Calculations on interstitial O near the interface of amorphous HfO2 on amorphous In3GaZn2O8 (2.8 Å into the amorphous HfO2 from interface 1, bonded to 3 Hf + 1 O at charge +2, bonded to 3 Hf at charge -2) with r2SCAN (remark: one site in one model; the glass itself may hold the carrier; includes a wider rearrangement of the stack; the defect moves or rebonds away from this site; the same calculation in HSE06 missed its lab check) yield a transition level above valence band of amorphous In3GaZn2O8 (0/-2) of 0.22 eV.